Simulation summary

formula  space group  system  method  remark  result
Al  Fm$\bar{3}$m, #225  random substitution of aluminum by rhodium, c = 2.9/100 per lattice site  PBEsol  -  atomic RMSD from ideal lattice sites 0.06 Å; peak principal strain w.r.t. the perfect crystal of equal volume, any cell, error up to 2 percentage points 0.7 %
amorphous In-Ga-Zn oxide (In:Ga:Zn = 1:3:2)  -  Zn atom (bonded to 4 O; 3.79 Å from the defect) at an O vacancy (charge +2; the missing O was bonded to 1 In, 1 Ga and 2 Zn; nearest metals Ga at 2.0 Å, Zn at 2.1 Å, Zn at 2.5 Å, In at 2.7 Å and Ga at 3.5 Å)  r2SCAN  not checked against measurements; a learned potential made the glass; includes a lasting rearrangement of the glass; without the cell's charged background, about 0.2 eV higher per unit of positive charge; with the core hole its sign may differ  ΔE$_B$(Zn 1s, initial state) with respect to the pristine-film Zn average -0.16 eV; Zn 1s BE shift (initial state only, same atom, defective minus pristine) 0.07 eV
hydroxylated ($\bar{1}$11) surface of monoclinic HfO$_2$ with 2.3 terminal and 2.3 bridging OH groups per nm²  -  W atom (in Cl4W; bonded to 4 Cl, and to 2 O of the surface) of the adsorbed product of the step O-H* + WCl5 → O-WCl4* + HCl, adsorbed at an areal density of 0.76/nm²  PBEsol ΔSCF on r2SCAN+rVV10 geometries  its lab check passed, but had no case like this; its calibration, in a metal, may not carry over; the product may have lower forms; about the mean of a spin-split line; less sure for a transition metal in a compound  W 4f7/2 core ionization energy (relative to the vacuum level of the surface with no adsorbate, calibrated using one experimental peak) 39.18 eV
N_O near the a-Al$_2$O$_3$/a-InGaZnO$_4$ interface  -  5.2 Å into the amorphous Al2O3 from interface 2, at a site bonded to 3 Al, Fermi level at the VBM of amorphous InGaZnO4, against N2 molecules and O2 molecules  HISS  one site in one model; includes a wider rearrangement of the stack; not converged with the cell's size; not checked against measurements  ΔE$_f$, charge state +2 0.48 eV; ΔE$_f$, charge state +1 3.27 eV
chd adsorbed on Ru(0001) precovered with 1.9 (Cp) per nm²  -  1.59 nm² cell, chd: 1,3-cyclohexadiene  RPBE//rev-vdW-DF2  the same calculation in rev-vdW-DF2 missed its lab check on clean surfaces  surface binding energy of the adsorbate, E$_b$ (negative if bound) -0.07 eV
F-bearing amorphous SiO$_2$, rearranged  -  one impact of a neutral 50 eV Ar atom, target at 0 K, bombarded at normal incidence, line of incidence 0.56 Å from F (1.4 Å below the surface) and 0.92 Å from Si (2.3 Å below), depth zero at the highest host atom, negative on the vacuum side  r2SCAN molecular dynamics  the slab is thin for this impact; one trajectory, not a mean; a learned potential made the glass  depth coordinate of the projectile at time 0.8 fs -1.81 Å; depth coordinate of the projectile at time 5 fs -1.16 Å; depth coordinate of the projectile at time 9.2 fs -0.52 Å; depth coordinate of the projectile at time 13.7 fs 0.13 Å; depth coordinate of the projectile at time 15.7 fs 0.38 Å; depth coordinate of the projectile at time 19.9 fs 0.77 Å
rhodium interstitial in amorphous SrTiO$_3$  -  q = +1 e, averaged over the simulation cells  DD-PBE0 on r2SCAN geometries  not checked against measurements; a learned potential made the glass  overall barrier to travel 10 Å from the most stable position 2.56 eV
amorphous In-Ga-Zn oxide (In:Ga:Zn = 4:2:3)  -  O atom (bonded to 4 In; 3.40 Å from the defect) at an O vacancy holding one H (charge -1; as H on metal; the missing O was bonded to 3 In and 1 Zn; nearest metals In at 2.0 Å, In at 2.0 Å, Zn at 2.3 Å, In at 2.7 Å and Zn at 3.2 Å)  LAK on r2SCAN geometries  such values missed their lab check; a learned potential made the glass; it may ionize in a larger cell; metals trap two of the electrons, and in HSE06 such forms are almost never as stable as charge +1  ¹⁷O NMR quadrupolar coupling parameter C_Q 2.45 MHz
wurtzite-phase ZnO(0001) film with top and bottom RuAl(110) electrodes shorted together  -  idealized single-domain stack with sharp interfaces, film of 8 cation planes, its in-plane lattice imposed on RuAl (CsCl prototype)  PBEsol with a finer k-mesh on r2SCAN+rVV10 geometries  the same calculation in r2SCAN+rVV10 missed its lab check; the electrode is strained by up to 6.2%; an electrode reconstructed; carriers spilled into the film in r2SCAN+rVV10, so barriers and fields reflect a pinned band edge, not the interface; includes any change in the interface's bonding  change in the interfacial barrier E$_C$ − E$_F$ on ferroelectric switching (P away from minus toward the electrode) -1.00 eV
a-In-Zn-O (cation ratio In:Zn = 2:1)  -  O atom (bonded to 4 In at 2.10 to 2.26 Å), pristine structure from quench run 3  r2SCAN  such values missed their lab check; a learned potential made the glass  ¹⁷O NMR quadrupolar coupling parameter C_Q -1.69 MHz; electric-field-gradient (EFG) asymmetry η 0.53
gaseous RuF2Cl2  -  name: dichlorodifluororuthenium  binary-encounter-Bethe (BEB) theory on G0W0 levels//ωB97X-D3(BJ)  not checked against measurements; a ground state's spin is unsure  maximum total ionisation cross section by electron impact 13.7 Å²; electron energy at which the ionization cross section peaks 86 eV
rutile-phase TiO$_2$ in which, per 16 formula units, Sb occupies 4 of the Ti sites and 1 Ti site is left empty  -  lowest-energy arrangement among those sampled, no residual stress, space group C2/m, a ≤ b on the ideal rutile lattice, single domain, 0 K, constant-strain conditions  LDA  the same calculation in r2SCAN+rVV10 missed its lab check; the rutile cell can't hold a distortion that may lower it; functionals disagree over twofold along one direction; undoped rutile TiO2 comes out much too soft  mean static relative permittivity 74.2; static dielectric constant ε$_0$ in the a direction 80.0; total (electronic + ionic) dielectric constant along b 83.6; zero-frequency relative permittivity for E ∥ c 59.2
a-In–Ga–Zn–O with cation ratio In:Ga:Zn = 4:1:1  -  O atom (of a hydroxyl; neighbours Ga at 1.93 Å (which has 5 O), In at 2.25 Å (6 O); H at 0.971 Å; 0.97 Å from the defect) at interstitial H (charge +1; as a hydroxyl; nearest metals Ga at 2.3 Å, Ga at 2.6 Å, In at 2.7 Å, Zn at 3.2 Å and In at 3.2 Å)  r2SCAN ΔSCF  a learned potential made the glass; without the cell's charged background, about 0.2 eV higher per unit of positive charge  oxygen 1s core-level binding energy minus its mean value in the film without defects 1.49 eV
a-In-Ga-O (cation ratio In:Ga = 1:2)  -  O atom (bonded to 2 In and 2 Ga; 2.72 Å from the defect) at an O vacancy holding two H (charge 0; as two H on metals; the missing O was bonded to 3 Ga; nearest metals Ga at 1.9 Å, Ga at 2.3 Å, Ga at 2.4 Å, Ga at 2.9 Å and Ga at 3.0 Å)  r2SCAN  not checked against measurements; a learned potential made the glass; with the core hole its sign may differ  ΔE$_B$(O 1s, initial state) with respect to the pristine-film O average -0.18 eV; O 1s BE shift (initial state only, same atom, defective minus pristine) -0.22 eV
gaseous InH2(NEtMe)  -  name: (ethylmethylamido)dihydridoindium  binary-encounter-Bethe (BEB) theory on Hartree-Fock orbitals with an ωB97M-V threshold  this method missed its lab check  maximum total ionisation cross section by electron impact 15.4 Å²
wurtzite Al0.67Sc0.33N with Ca on 4.17% of the cation sites and Hf on 4.17% of the cation sites  -  stress-free, one quasi-random Al28Sc16Hf2Ca2N48 cell, single domain  LDA  not checked against measurements  piezoelectric modulus e$_{33}$ 3.00 C m⁻²; piezoelectric modulus e$_{31}$ -0.81 C m⁻²; piezoelectric modulus e$_{15}$ -0.26 C m⁻²; e$_{31}$,eff of a substrate-clamped thin film -3.40 C m⁻²
diamond cubic Si  Fd$\bar{3}$m, #227  Sn–Te complex (Sn$_\text{Si}$–Te$_\text{Si}$), spin-1/2 defect with charge +1 in a roughly C_3v configuration  r2SCAN on HSE06 geometries  probably depends on the cell's size  total net spin on silicon atoms 0.95 electrons; total net spin on tin atoms 0.04 electrons; total net spin on tellurium atoms 0.01 electrons
parallel-plate capacitor of wurtzite-type AlN(0001) with both Pt(111) plates grounded  -  8 cation planes thick, fcc Pt strained to fit the film, abrupt single-domain model, with 1/3 H added for each outermost cation at its top interface, at the top electrode  RPBE on r2SCAN+rVV10 geometries  the same calculation in r2SCAN+rVV10 missed its lab check; an electrode reconstructed; includes any change in the interface's bonding  change in the interfacial barrier E$_C$ − E$_F$ on ferroelectric switching (P away from minus toward the electrode) -0.01 eV
the gas-phase protolysis SiF4 + CH3C(O)OH → SiF3OC(CH3)(O) + HF  -  -  ωB97M-V//ωB97X-D3(BJ)  -  κ$_{Eckart}$ (highest TS, 100 °C) 1; κ$_{Eckart}$ (highest TS, 200 °C) 1; κ$_{Eckart}$ (highest TS, 300 °C) 1; κ$_{Eckart}$ (highest TS, 400 °C) 1
NH$_2$O⁻-induced splitting of SiH$_2$(OH)-GeH$_3$ (SiGe model cluster) at its Si–Ge bond under aqueous conditions  -  3 additional explicit H₂O, etchant at 1 mol L⁻¹, associative reaction path  LC-ωPBE-D3(BJ)/SMD//B3LYP-D4  this method missed its lab check  Gibbs free energy of the reactant complex relative to the separated reactants at 25 °C -12.7 kJ mol⁻¹; activation free energy ΔG‡ from the isolated reactants to TS1 at 25 °C (H transfer with formation of the Si-O bond) 18.1 kJ mol⁻¹; Gibbs free energy of the first intermediate (adduct) relative to the separated reactants at 25 °C -11.2 kJ mol⁻¹; Gibbs energy at 25 °C of the second transition state, where the silicon–germanium bond breaks, referenced to infinitely separated reactants 9.7 kJ mol⁻¹; free energy of intermediate 2, with the bond cleaved and a new group on the centre, relative to the isolated reactants at 25 °C -8.0 kJ mol⁻¹; ΔG(TS3, H transfer) vs. separated reactants at 25 °C -0.7 kJ mol⁻¹
aqueous Zr-O scission with HCl as the etching species (Zr(OH)F$_2$-OZr(OH)$_3$ cluster for ZrO$_2$)  -  3 additional explicit water molecules, 1 M pre-associated etchant, alternative to the lowest pathway found, incoming group binds to the metal first  LC-ωPBE-D3(BJ)/SMD//B3LYP-D4  this method missed its lab check; the metal has fewer neighbors than in many solids, so may react far more easily than its film; the metal may hold too few waters; ωB97M-V's barriers on metals are below measured ones; forms with a further bridge, which can be much lower, were left out  ΔG‡ at 25 °C (maximum rise in G from the reactants or any prior minimum) 66.8 kJ mol⁻¹
tetragonal rutile O$_2$Sn  -  Rh-for-Sn substitution, charge 0, spin 1/2, about D2h symmetry, nucleus: Rh with 6 O at 1.97 to 2.01 Å, part of the defect and with the most spin  HSE06  -  Voronoi spin population of the atom 0.720 electrons; s contribution to the site's PAW-sphere spin magnetisation 0.003 electrons; atomic p spin population ρ$_p$ (PAW sphere) 0.002 electrons; d-orbital spin population in the atom's PAW sphere 0.707 electrons
H-covered (111) surface of diamond  -  reaction NH2(g) + H* → NH3(g) (abstraction by a radical) at a surface C atom, periodic surface cell, 0.88 nm²  transition-state theory on HSE06-D3(BJ)//r2SCAN+rVV10  r2SCAN+rVV10 missed its lab check on barriers  log10 of the rate in s⁻¹ per unoccupied site for gas-phase reactant at 1 Torr crossing the barrier at 700 °C 3.6; log10 of the rate in s⁻¹ per unoccupied site for gas-phase reactant at 1 Torr crossing the barrier at 900 °C 3.7; log10 of the rate in s⁻¹ per unoccupied site for gas-phase reactant at 1 Torr crossing the barrier at 1100 °C 3.9
SiO$_2$ film on a relaxed Si$_{0.25}$Ge$_{0.75}$(001) substrate  -  Ge atom (bonded to 1 F at 1.75 Å, 1 Si at 2.45 Å and 2 Ge at 2.47 to 2.50 Å; bonded to the added F; 0.5 Å into the Si0.25Ge0.75 from the interface) at a Ge dangling bond (backed by two Ge and one Si) with added F (charge 0; 0.2 Å into the amorphous SiO2 from the interface) in a stack  HSE06 ΔSCF  atoms' shifts narrowly missed their lab check; one small model of the interface; the alloy is an ordered stand-in  Ge 2p chemical shift relative to the same atom in the absence of the defect 0.65 eV